r2SCAN molecular dynamics predicts that the recoil ejection of Mg from the surface of hydroxylated MgO(111), with 13.1 bridging OH per nm² (kick along the outward normal to the Mg atom, which has 6 Mg-O bonds to the surface and lies 2.02 Å below the highest atom, 0.91 nm² cell at 0 K, one trajectory after a recoil of 22.13 eV) has a kinetic energy of the Mg along the normal (at 4.12 fs) of 20.51 eV, a kinetic energy of the Mg along the normal (at 8.49 fs) of 17.63 eV, a kinetic energy of the Mg along the normal (at 12.36 fs) of 16.18 eV, a kinetic energy of the Mg along the normal (at 17.23 fs) of 14.44 eV, a kinetic energy of the Mg along the normal (at 21.49 fs) of 12.36 eV and a kinetic energy of the Mg along the normal (at 27.23 fs) of 9.50 eV.